First-principles data

Zr3MoZn2 (space group Cmmm) by r²SCAN+SOC → volume per atom 19 A^3/atom
Cs2Ge3Te5 (space group No. 12) by DFT-r2SCAN → volume per atom 39 A^3/atom
ordered PbSnSe0.5S0.5Te (space group No. 25) by PET-OMAD-S (machine-learned potential) → volume per atom 29 A^3/atom
NbW3 intermetallic (space group No. 71) by DFT-PBEsol → volume per atom 16 A^3/atom